Computed values

formula; space group; system; theory; largest single-axis instantaneous local moment from dynamical mean-field theory [Bohr magnetons]
MnFe3PtB4 (manganese iron platinum boride); P42mc; double counting: fixed, kelvin: 600; r2SCAN+DMFT at 600 K with a fixed double counting, paramagnetic; 2.49